Na4Si3B3O12Br (space group P-43n), (110) surface by band alignment in G0W0 (on r²SCAN's bands) (remark: a learned potential puts a cut that couldn't be used 0.54 J/m² lower) => E_vac − E_VBM (G0W0, lowest-energy surface) 10.15 eV, EA (G0W0, most stable surface) 1.31 eV
Ba2ZnO2Te (space group P4/mbm), (112) surface by DFT-r2SCAN => ionization energy 3.3 eV
La3Mg3Ni2Ag (space group P-62m) by DFT-PBEsol => calculated density 5.86 g/cm³, DOS at the Fermi level 0.76 per eV per atom
Cr₂VBO₆ (space group Pna2₁), element: B by r²SCAN, with a core hole => mean EB(B 1s) with the core hole included 191.75 eV, range of B 1s core-level binding energies across sites 0.00 eV